Computed values

Compound; Case; Method; Remark; Result
reaction Ti(N(CH3)2)3(Cp)* + H* → Ti(N(CH3)2)3* + CpH* on Si-terminated TiSi(210) (axes b < c < a); -; rev-vdW-DF2; this method puts whole depositions too far uphill; surface reaction energy ΔE, each adsorbate in its own cell -0.97 eV
reaction HCOOH* → HCO* + OH* on Ru(0001) precovered with 2.9 tmm per nm²; 1.02 nm² cell, tmm: trimethylenemethane; rev-vdW-DF2; "not checked against measurements; an adsorbed state may be short-lived"; surface reaction energy ΔE, each adsorbate in its own cell -0.29 eV
CHCHCCH(O)CH2CH2CC* + O* → CHCHCCH(O)CH2CHCC* + OH* on Rh(100); -; optB88-vdW//rev-vdW-DF2; not checked against measurements; surface reaction energy ΔE, each adsorbate in its own cell 0.53 eV
reaction Mo(N(CH3)2)2* → Mo(CH3NCH2)(N(CH3)2)* + H* on Mo/Si-terminated tetragonal MoSi2(110); -; RPBE//rev-vdW-DF2; this method puts whole depositions too far uphill; surface reaction energy ΔE, each adsorbate in its own cell 0.15 eV
the reaction Ni(Me-amd)2* → Ni(Me-amd)* + Me-amd* on Al-terminated NiAl(100); Me-amd: N,N'-dimethylacetamidinate; rev-vdW-DF2; this method puts whole depositions too far uphill; surface reaction energy ΔE, each adsorbate in its own cell -0.94 eV
bond scission in SiH4* yielding SiH3* + H* on Si-terminated Mo3Si(110) after adsorption of an additional 8.9 Si atoms nm⁻²; 1.35 nm² cell; r2SCAN+rVV10//rev-vdW-DF2; not checked against measurements; surface reaction energy ΔE, each adsorbate in its own cell -1.16 eV
amorphous phase of La2O3; reaction La-O + CH3OH → La-OCH3 + H-O of one molecule with one La-O bond, at one 2.48 Å bond picked as typical, with the attacked La bonded to 7 O, and the leaving O to 4 La at angles of 93°, 98° and 103° to the bond; PBE0-D3(BJ) on r2SCAN+rVV10 geometries; "the same calculation in r2SCAN+rVV10 missed its lab check on reaction energies; a learned potential made the glass; other bonds change too; the search is unsure in glasses with a metal; the molecule falls apart with no barrier; the attacked bond doesn't fully break"; reaction energy ΔE referenced to the isolated molecule and the bare glass, negative if favorable 0.31 eV
the reaction Si3H8* → SiH3SiH2* + SiH3* on Si-terminated PtSi(011) (axes b < a < c) precovered with 3.8 CH2CHCH2 per nm²; 1.58 nm² cell; r2SCAN+rVV10//rev-vdW-DF2; not checked against measurements; surface reaction energy ΔE, each adsorbate in its own cell -0.80 eV
bare Co(0001) facet; "reaction Ti(NMe2)3* → Ti(NMe2)2* + NMe2* (further dissociation; following Ti(NMe2)4 → Ti(NMe2)3* + NMe2*; the grafted Ti is bonded to three Co of the surface), 0.84 nm² cell"; r2SCAN+rVV10; not checked against measurements; "energy change of the reaction 1.09 eV; E_rxn to the product, at the best site located 0.71 eV"
wurtzite ZnO(10-10), hydroxylated with 3.0 nm⁻² terminal OH, 3.0 nm⁻² bridging OH and 3.0 nm⁻² H2O; reaction O-H* + AlCl3 → O-AlCl2* + HCl (first ligand exchange), 1.34 nm² cell; HSE06-D3(BJ)//r2SCAN+rVV10; not checked against measurements; ΔE_rxn from the separated reactants to the separated products, at the most favourable site found -1.95 eV
α-cristobalite SiO2(101) with 4.9 single silanols per nm²; "reaction Zr-O-H* + SiH3(NiPr2) → Zr-O-SiH3* + HNiPr2 (next cycle's ligand exchange; following O-H* + ZrCl4 → O-ZrCl3* + HCl and then O-ZrCl3* + H2O → O-ZrCl2(OH)* + HCl and then O-ZrCl2(OH)* + H2O → O-ZrCl(OH)2* + HCl and then O-ZrCl(OH)2* + H2O → O-Zr(OH)3* + HCl; the grafted Zr is bonded to one O and one OH of the surface), 1.63 nm² cell"; RPBE//r2SCAN+rVV10; "not checked against measurements; the by-product is still bonded"; "E(adsorbed products before desorption) − E(separated reactants) -0.14 eV; desorption energy of the gas-phase product -0.53 eV"
Si(100)-(2×1) slab fully F-capped at the dimers, one F per dimer atom; "etch step (*Si)2(*SiF)CF + F(g) → (*Si)2CF2 + *SiF• (F• breaking the C-Si dimer bond, from the C side; C in place of the reacting Si atom), 1.18 nm² cell"; HSE06-D3(BJ)//r2SCAN+rVV10; "not checked against measurements; other bonds change too"; energy of reaction, separated reactants to product -4.33 eV
step in which adsorbed cyclo[C(CH2)CCHCHCH] gives up H to the Si-terminated ZrSi2(021) surface (axes c < a < b), leaving cyclo[C(CH)CCHCHCH]*; -; RPBE//rev-vdW-DF2; not checked against measurements; surface reaction energy ΔE, each adsorbate in its own cell -0.29 eV
CH3CHCHC* → CH2CHCHC* + H* step on the (101) face of Al/Cu-terminated θ-CuAl2; -; rev-vdW-DF2; "not checked against measurements; the surface itself rearranges"; surface reaction energy ΔE, each adsorbate in its own cell 0.30 eV
AlF3(ads) → AlF2(ads) + F(ads) on Al-terminated Ni2Al3(10-11); -; r2SCAN+rVV10//rev-vdW-DF2; this method puts whole depositions too far uphill; surface reaction energy ΔE, each adsorbate in its own cell 0.47 eV
HCOOH* → CHOH* + O* on Ir(111) already carrying 2.9 × 10¹⁴ PF3/cm²; 1.03 nm² cell; rev-vdW-DF2; not checked against measurements; surface reaction energy ΔE, each adsorbate in its own cell 0.24 eV